Computed values

[LAK on r²SCAN geometries] amorphous oxide of In and Zn in the atomic ratio 1:2, O atom (bonded to 2 In and 1 Zn at 1.93 to 2.22 Å), quenched structure 5, no defects (remark: such values missed their lab check; a learned potential made the glass): nuclear quadrupole coupling constant C_Q of ¹⁷O = 5.20 MHz
[LAK on r²SCAN geometries] amorphous oxide of Ga and Zn in the atomic ratio 2:1, O atom (bonded to 3 Ga at 1.88 to 1.94 Å), quenched structure 6, no defects (remark: such values missed their lab check; a learned potential made the glass): nuclear quadrupole coupling constant C_Q of ¹⁷O = 5.54 MHz
[HSE06 on r²SCAN geometries] amorphous oxide of In and Zn in the atomic ratio 2:1, O atom (bonded to 3 In; 2.80 Å from the defect) at an O vacancy holding one H (charge +1; as H on metal; the missing O was bonded to 2 In and 2 Zn; nearest metals Zn at 2.2 Å, Zn at 2.3 Å, In at 2.3 Å, In at 2.6 Å and In at 3.0 Å) (remark: such values missed their lab check; a learned potential made the glass): nuclear quadrupole coupling constant C_Q of ¹⁷O = 5.84 MHz
[DFT-r2SCAN] amorphous In-Ga-Zn oxide (In:Ga:Zn = 3:1:1), O atom (bonded to 3 In and 1 Zn; 2.87 Å from the defect) at an O vacancy (charge +2; the missing O was bonded to 3 In and 1 Zn; nearest metals In at 2.5 Å, In at 2.6 Å, Zn at 2.7 Å, In at 2.9 Å and In at 3.4 Å) (remark: such values missed their lab check; a learned potential made the glass): nuclear quadrupole coupling constant C_Q of ¹⁷O = 1.45 MHz, electric field gradient asymmetry parameter = 0.37
[HSE06 on r²SCAN geometries] a-InGaZnO (In:Ga:Zn = 1:4:1), O atom (bonded to 2 Ga and 1 Zn; 2.96 Å from the defect) at an O vacancy holding one H (charge -1; as H on metal; the missing O was bonded to 2 Ga and 1 Zn; nearest metals Zn at 1.6 Å, Ga at 1.7 Å, Ga at 1.9 Å, Ga at 3.2 Å and Ga at 3.2 Å) (remark: such values missed their lab check; a learned potential made the glass; metals trap two of the electrons, and in HSE06 such forms are almost never as stable as charge +1): nuclear quadrupole coupling constant C_Q of ¹⁷O = 5.04 MHz
[LAK on r²SCAN geometries] a-InGaZnO (In:Ga:Zn = 2:3:1), O atom (bonded to 1 In, 2 Ga and 1 Zn at 1.85 to 2.22 Å), quenched structure 7, no defects (remark: such values missed their lab check; a learned potential made the glass): nuclear quadrupole coupling constant C_Q of ¹⁷O = 2.39 MHz
[LAK on r²SCAN geometries] amorphous In-Ga oxide (In:Ga = 1:2), O atom (bonded to 3 Ga; 3.08 Å from the defect) at an O vacancy holding one H (charge -1; as H on metal; the missing O was bonded to 3 Ga; nearest metals Ga at 1.9 Å, Ga at 2.1 Å, Ga at 2.4 Å, Ga at 2.7 Å and Ga at 3.4 Å) (remark: such values missed their lab check; a learned potential made the glass; it may ionize in a larger cell; metals trap two of the electrons, and in HSE06 such forms are almost never as stable as charge +1): nuclear quadrupole coupling constant C_Q of ¹⁷O = 4.71 MHz
[DFT-r2SCAN] amorphous oxide of In and Ga in the atomic ratio 1:5, O atom (bonded to 3 Ga; 3.06 Å from the defect) at an O vacancy holding one H (charge +1; as H on metal; the missing O was bonded to 1 In and 2 Ga; nearest metals Ga at 2.0 Å, In at 2.1 Å, Ga at 3.0 Å, Ga at 3.1 Å and Ga at 3.6 Å) (remark: such values missed their lab check; a learned potential made the glass): nuclear quadrupole coupling constant C_Q of ¹⁷O = 4.53 MHz, electric field gradient asymmetry parameter = 0.70
[LAK on r²SCAN geometries] a-InGaZnO (In:Ga:Zn = 4:1:1), O atom (bonded to 2 In, 1 Ga and 1 Zn; 3.44 Å from the defect) at interstitial H (charge -1; as H on metal; nearest metals In at 1.8 Å, Zn at 2.0 Å, In at 2.6 Å, Ga at 3.0 Å and Ga at 3.2 Å) (remark: such values missed their lab check; a learned potential made the glass; usually not the lowest form at this charge): nuclear quadrupole coupling constant C_Q of ¹⁷O = 3.56 MHz
[DFT-r2SCAN] amorphous In-Ga-Zn oxide (In:Ga:Zn = 10:1:1), O atom (bonded to 3 In; 3.28 Å from the defect) at an O vacancy holding one H (charge +1; as H on metal; the missing O was bonded to 4 In; nearest metals In at 2.0 Å, In at 2.5 Å, In at 2.6 Å, In at 3.4 Å and In at 4.2 Å) (remark: such values missed their lab check; a learned potential made the glass): nuclear quadrupole coupling constant C_Q of ¹⁷O = 4.24 MHz, electric field gradient asymmetry parameter = 0.43
[HSE06 on r²SCAN geometries] amorphous oxide of In and Ga in the atomic ratio 2:1, O atom (bonded to 3 In and 1 Ga; 2.57 Å from the defect) at interstitial H (charge +1; as a hydroxyl; nearest metals In at 2.4 Å, In at 2.4 Å, In at 3.0 Å, Ga at 3.1 Å and Ga at 3.1 Å) (remark: such values missed their lab check; a learned potential made the glass): nuclear quadrupole coupling constant C_Q of ¹⁷O = 1.46 MHz
[HSE06 on r²SCAN geometries] amorphous oxide of Ga and Zn in the atomic ratio 1:2, O atom (bonded to 1 Ga and 3 Zn; 3.20 Å from the defect) at an O vacancy (charge +2; the missing O was bonded to 1 Ga and 3 Zn; nearest metals Zn at 2.1 Å, Zn at 2.3 Å, Zn at 2.5 Å, Ga at 3.1 Å and Zn at 3.3 Å) (remark: such values missed their lab check; a learned potential made the glass; includes a lasting rearrangement of the glass): nuclear quadrupole coupling constant C_Q of ¹⁷O = 2.75 MHz